First-principles data

Within DFT (PBEsol), zinc blende SiC (remark: doubtful: it includes the strain energy of another functional's geometry) is found to have an E − E(R3m) of 1.38 meV/atom.